Simulation summary

CrAuF6 [R-3], Mn substituting for Cr, 1 in 4 by TM => cell spin magnetic moment 5 Bohr magnetons, highest spin magnetic moment among all atomic sites 2.732 Bohr magnetons
As3 H4 Mn1 N1 S6 [R3, #146], oxygen atom occupying a nitrogen lattice site, 1-in-4 replacement by r2SCAN meta-GGA => cell spin magnetic moment 19 Bohr magnetons, highest spin magnetic moment among all atomic sites 4.407 Bohr magnetons